First-principles data

formula  symmetry  system  method  remark  result
sapphire (alumina)  -  (Ga_Al + C_O) complex, most favourable atomic arrangement for each defect charge  HSE06  not checked against measurements  transition level above valence band (-1/-2) 5.25 eV; pressure coefficient of the transition level's height above the valence band (-1/-2) 33 meV/GPa; pressure coefficient of the transition level's depth below the conduction band (-1/-2) 19 meV/GPa
rutile GeO2  P42/mnm  Ru on Ge's site, charge 0, spin 1, about D2h symmetry, nucleus: Ge with 6 O at 1.88 to 1.91 Å, 3.44 Å from the atom with the most spin, mean of 4 alike  HSE06  the isotropic part lacks core polarization  principal ⁷³Ge hyperfine value (smallest in size) 0.94 MHz; principal ⁷³Ge hyperfine value (middle in size) 1.03 MHz; principal ⁷³Ge hyperfine value (largest in size) 1.09 MHz
HfF4(-111)  -  reaction Hf(acac)* + F* + Sn(acac)2(g) → Hf(acac)2* + SnF(acac)(g) at a top Hf atom (originally bonded to 6 F), A = 1.78 nm² per surface cell  rev-vdW-DF2//r2SCAN+rVV10  not checked against measurements  reaction energy of the ligand's uptake -0.57 eV
Pd in place of one Al atom in the top plane of the Al-terminated Al3Ti(110) surface  -  -  rev-vdW-DF2  -  height of Pd above the clean surface's top atoms -0.08 Å; displacement of Pd from the lattice site 0.08 Å; distance from Pd to the nearest Al 2.55 Å; distance from Pd to the nearest Ti 2.83 Å; Bader charge of Pd -1.62 e; largest displacement of a host atom 0.08 Å
clean (111) surface of germanium in its 2×2 adatom reconstruction  -  reaction Si3H8(g) → Si3H7* + H* (dissociative adsorption; Si3H7 goes to the Ge rest atom and H to the Ge adatom) at an adatom and the nearest rest atom (bare Ge and bare Ge), lateral cell area of 1.66 nm²  HSE06-D3(BJ)//r2SCAN+rVV10  r2SCAN+rVV10 missed its lab check on barriers  activation barrier (from the adsorbed state) 0.56 eV; transition-state energy (relative to the separated reactants) -0.15 eV; reverse barrier 1.43 eV; overall barrier (largest rise from any state to a later one) 0.56 eV
As-substituted ZnO (P63mc, Zn-site dopant fraction 1.39%, dopant density 5.9×10²⁰ cm⁻³)  -  neutral dopants in periodic images, cell of undoped host at r2SCAN, Cs, no SOC  r²SCAN  not checked against measurements; another form is close in energy, and other methods may prefer it; one dopant per cell can't show mixed charge states  number of free electrons per dopant 1
a-InZnO (In:Zn = 1:1)  -  O atom (bonded to 3 In; to 3 In and 1 Zn without the defect; 2.60 Å from the defect) at an O vacancy (charge 0; the missing O was bonded to 1 In and 2 Zn; nearest metals In at 1.2 Å, Zn at 1.8 Å, Zn at 1.8 Å, In at 3.4 Å and Zn at 3.5 Å)  r²SCAN  such values missed their lab check; a learned potential made the glass  quadrupole coupling C_Q of ¹⁷O 4.56 MHz; field-gradient asymmetry η 0.34
tetragonal Os2Al3  I4/mmm, tetragonal  N at a vacancy of Os near Os on Al's site, replacing one 2a Al atom  PBEsol  not checked against measurements; it's magnetic in only some functionals  formation energy relative to that of interstitial N next to a vacancy of Al, vacancy on the 2a Al site -0.95 eV